Simulation summary

amorphous SiO2 with 4.1 Si-CH3 per nm², etch step (*O)2Si(CH3)2 + HF(g) → (*O)2SiF(CH3) + CH4(g) (HF replacing CH3), at the Si that starts bonded to O at 1.64, O at 1.65, C at 1.84 and C at 1.85 Å, whose 1.84 Å bond breaks, 1.45 nm² cell
functional: r2SCAN+rVV10
remark: one patch of a glass that a learned potential made; one site of one small amorphous model
Si-F distance at the transition state (a bond that the reaction forms): 2.03 Å
C-H distance at the transition state (a bond that the reaction forms): 1.25 Å
fluorine–hydrogen separation in the transition state for the bond that breaks: 1.28 Å
silicon–carbon separation in the transition state for the bond that breaks: 2.08 Å
TS imaginary frequency (lower bound): 623 cm^-1

low-density amorphous structure of InGaZnO₄ at 4.75 grams per cubic centimetre, O atom (bonded to 1 In, 1 Ga and 1 Zn; 2.71 Å from the defect) at interstitial H (charge -1; as H on metal; nearest metals Ga at 1.6 Å, Ga at 2.0 Å, Ga at 2.8 Å, Zn at 3.3 Å and In at 3.4 Å)
functional: DFT-r2SCAN
remark: such values missed their lab check; a learned potential made the glass; usually not the lowest form at this charge
¹⁷O quadrupolar coupling constant C_Q: 6.11 MHz
EFG asymmetry parameter η: 0.45

reaction MoHCp(CO)3* + H* → MoH(CO)3* + CpH* on Mo(110)
functional: optB88-vdW//rev-vdW-DF2
remark: this method puts whole depositions too far uphill
surface reaction energy ΔE, each adsorbate in its own cell: 0.58 eV

monoclinic HfO₂ (P2₁/c), Hf-site B, most stable configuration of each charge state
functional: DFT-r2SCAN
remark: the supercell may bias an open shell's anisotropy; not checked against measurements
strain derivative of the formation energy in charge state 0 under tensile biaxial strain in the (001) plane: 17 meV/%
strain derivative of the defect formation energy under uniaxial tension along [100], charge state 0: -27 meV/%

CHCC adsorbed on the Ru (0001) facet
functional: r2SCAN+rVV10//rev-vdW-DF2
remark: the same calculation in rev-vdW-DF2 missed its lab check
formation energy w.r.t. CH₄(g) + H₂(g): 3.90 eV